When CsKCa<sub>2</sub>As<sub>2</sub> (P4mm, #99) (on the lattice of CsKCa2P2) is calculated with DFT-PBEsol (remark: without LO-TO splitting), the highest zone-center phonon is 237 cm-1.
When ScAgS<sub>2</sub> (P3m1, #156) is calculated with hybrid DFT (HSE06) (remark: without LO-TO splitting), the highest zone-center phonon is 358 cm-1.
We ran PET-OMat-S (machine-learned potential) on In2GaAl3P6 (P3m1) (remark: without LO-TO splitting) and found that its highest zone-center phonon is 443 cm-1.
When Be3ZnSeTe3 (Pm) (-1% biaxial strain in the (100) plane) is calculated with PET-OMAD-S (machine-learned potential) (remark: without LO-TO splitting), the highest zone-center phonon is 532 cm-1.
We ran DFT (r2SCAN) on Cu<sub>2</sub>ZnSiS<sub>2</sub>Se<sub>2</sub> (Fmm2, #42) (at 6 GPa) (remark: without LO-TO splitting) and found that its highest zone-center phonon is 495 cm-1.
When LuInOSe<sub>2</sub> (P4/nmm, #129) is calculated with DFT-PBEsol (remark: without LO-TO splitting), the highest zone-center phonon is 509 cm-1.
When Rb<sub>3</sub>OI (Pm-3m, #221) is calculated with N12 (remark: without LO-TO splitting), the highest zone-center phonon is 147 cm-1.
When PdNiGe (P4/nmm, #129) (+0.5% uniaxial strain along [110]) is calculated with hybrid DFT (HSE06) (remark: without LO-TO splitting), the highest zone-center phonon is 298 cm-1.
When In2BiSbTe4 (P2/m) is calculated with DFT-PBEsol (remark: without LO-TO splitting), the highest zone-center phonon is 117 cm-1.
When K<sub>2</sub>Na<sub>2</sub>PbO<sub>4</sub> (C2/m, #12) is calculated with DFT (r2SCAN) (remark: without LO-TO splitting), the highest zone-center phonon is 468 cm-1.
When HfTiNb8 (Cmmm) (+4.5% biaxial strain in the (010) plane) is calculated with PET-MAD-S 1.6 (machine-learned potential) (remark: without LO-TO splitting), the highest zone-center phonon is 217 cm-1.
We ran DFT (r2SCAN) on ZnTiGa<sub>2</sub> (P4/mmm, #123) (remark: without LO-TO splitting) and found that its highest zone-center phonon is 277 cm-1.